When Nb<sub>2</sub>Si<sub>2</sub>O<sub>8</sub>(SO<sub>4</sub>) (Cc, #9) is calculated with r2SCAN, the elastic constant (C11) is 190 GPa, the elastic constant (C12) is 89.3 GPa, the elastic constant (C13) is 60.9 GPa, the elastic constant (C22) is 184 GPa, the elastic constant (C23) is 58.4 GPa and the elastic constant (C33) is 57.9 GPa.
When cubic perovskite YRh<sub>3</sub>B is calculated with r2SCAN, the elastic constant (C11) is 362 GPa, the elastic constant (C12) is 110 GPa and the elastic constant (C44) is 76.2 GPa.
We ran r2SCAN on VPd5 (Cmmm) and found that its elastic constant (C11) is 238 GPa, its elastic constant (C12) is 157 GPa, its elastic constant (C13) is 156 GPa, its elastic constant (C22) is 227 GPa, its elastic constant (C23) is 164 GPa and its elastic constant (C33) is 231 GPa.
We ran r2SCAN+rVV10 on YInBi2 (P4/mmm) and found that its elastic constant (C11) is 76.5 GPa, its elastic constant (C12) is 38.3 GPa, its elastic constant (C13) is 31.3 GPa, its elastic constant (C33) is 112 GPa, its elastic constant (C44) is 11.4 GPa and its elastic constant (C66) is 43.9 GPa.